vdW-DF-cx gives orthorhombic K4F3Br (Pmmm) an electron band mass of 0.50 m_0. r²SCAN+D3(BJ) gives LiCdI3 (C2/m) an electron band mass of 0.37 m_0.